Computed values

At the r2SCAN meta-GGA level, the (010) surface of Au9Sn (C2/m) (4.2 Å film) shows a surface energy per unit area of 0.9 J/m².
At the r2SCAN meta-GGA level, Ru on the In site (Ru_In) (site 1 of 4) in As1 In8 P7 (Pmmm) (1 in 16) shows an average DOS within approximately ±0.4 eV of the Fermi level of 0.414 states/eV per atom.
At the HSE06 hybrid DFT level, C1 Cu4 Se7 Sn2 Zn2 (P1) (close pair) shows a theoretical maximum bandgap in the neighbourhood of the Fermi energy of 0.251 eV and a theoretical E_LUMO − E_HOMO of 0.000 eV.
At the PET-OMat-S (machine-learned potential) level, In1 Pd1 Sr1 (Pnma) shows a V/N of 26 Å³ per atom.
At the HSE06 hybrid DFT level, the Cu2 La2 O5 (100) surface (Pbam) (10.8 Å film) (remark: doubtful: it includes the strain energy of another functional's geometry) shows a surface energy per unit area of 1.4 J/m².
According to PET-OMat-S (machine-learned potential), Cu4 Pd1 Sc1 (F4̄3m) has a bulk modulus K of 127 GPa.
According to SOGGA, Zr on the Hf site (Zr_Hf) in Cr3 Hf2 Si1 (P6₃/mmc) (1 in 12) (remark: doubtful: it includes the strain energy of another functional's geometry) has a substitution energy of 0.1 eV.
According to HSE06 hybrid DFT, Ca1 Cu2 O3 (Pmmn) has an average DOS within approximately ±0.4 eV of the Fermi level of 0.199 states/eV per atom.